1. Pb5Zr4TiO15 in Cm: r²SCAN refractive indices for light polarised (at θ = 66° from z and φ = 180° from x) 2.298, refractive indices for light polarised (at θ = 24° from z and φ = 0° from x) 2.375, refractive indices for light polarised (along b) 2.384
2. MoZnMg2N4 in I-42m: r²SCAN refractive indices for light polarised (across c) 2.451, refractive indices for light polarised (along c) 2.218